When LaCuOSe (P4/nmm) (-1.5% biaxial strain in the (110) plane) is calculated with DFT (PBEsol), the lowest zone-centre optic mode frequency (negative when imaginary) is 53.51 1/cm, the average electronic part of the relative permittivity is 8.333 and the long-wavelength index of refraction (isotropic average) is 2.887.
When ScSb3Se3Te3 (Cm) (at 3 GPa) is calculated with DFT (PBE) (remark: doubtful: the gap is so narrow that the bands may be inverted), the harmonic mean of the directional hole effective masses is 0.170 m₀.
When HfNiSi (F-43m) (at 16 GPa) is calculated with PET-OMat-S+D3(BJ) (machine-learned potential), the lowest zone-centre optic mode frequency (negative when imaginary) is 284.3 1/cm.
When NiHf2 (Fm-3m) is calculated with DFT-LDA (remark: without LO-TO splitting), the highest optical phonon frequency at Γ is 192 1/cm.
When SrTiO3 (R3m) is calculated with MACE-MPA-0 (machine-learned potential), the structural energy difference relative to the P4mm form is -0.53 meV atom⁻¹.
We ran PET-OMat-S+D3(BJ) (machine-learned potential) on 1T-HfSe2 (P-3m1) (+0.5% biaxial strain in the (0001) plane) (remark: without LO-TO splitting) and found that its highest optical phonon frequency at Γ is 218 1/cm.
When TaNbV2O10 (Pm) (at 5 GPa) is calculated with DFT (PBE), the ρ is 4.658 g/cm^3, the nearest-neighbor distance averaged over all atoms is 1.784 Å, the distance from tantalum to the closest atom in its first coordination shell is 1.831 Å, the maximum distance from Ta to its first-shell neighbors is 1.908 Å and the volume strain εV is -15.33 %.
We ran r2SCAN meta-GGA on Sn2ZrTiO6 (Fm-3m) (on the lattice of Pb2ZrTiO6) and found that its nearest-neighbor distance averaged over all atoms is 2.154 Å and its mean Sn-site bond distance (CN = 12) is 2.862 Å.
We ran DFT (PBE) on TiAlNb5Ru7 (Amm2) (+3% uniaxial strain along [010]) (remark: doubtful: the average over energy may be far from the value at the Fermi level itself, and can even change the other way) and found that its density of states within about 0.4 eV of the Fermi energy is 0.779 states/eV per atom.
When Sr2RuSnO6 (P4/mmm) is calculated with DFT (PBE) (remark: not the ground state), the spin polarization ratio near the Fermi energy is -30.54 % and the maximum local spin moment is 1.316 Bohr magnetons.
We ran DFT (PBEsol) on a free-standing 2D crystal of BiIn2SbTe6 (+2% uniaxial strain along a shortest lattice vector, other dimensions held) (remark: doubtful) and found that its EA is 5.2 eV.
We ran PBE0@PBE on Ga2S3 (P61) (at 2 GPa) and found that its calculated energy gap is 3.8 eV. When Ga2S3 (Cc) at ambient pressure is measured, the band gap is 3.4 eV.
We ran DFT (PBE) on TiSe2O6 (P21/c) (+3% biaxial strain in the (100) plane) and found that its lowest zone-centre optic mode frequency (negative when imaginary) is 23.76 1/cm.
We ran DFT (PBEsol) on LaBiAl2O6 (R3) and found that its electron band mass is 0.38 m₀.
When YPbSbI2 (P-6m2) is calculated with rVV10, the E_form is -0.4 eV atom⁻¹.
We ran PW91 on L12 Pd3Fe (Pm-3m) (remark: doubtful) and found that its density of states within about 0.2 eV of the Fermi energy is 0.729 states/eV per atom.